Computed values

[r2SCAN] BaSiP2 (I-42d): atomic volume = 25 Å3/atom
[r2SCAN] TlEr3N (Pm-3m): atomic volume = 21 Å3/atom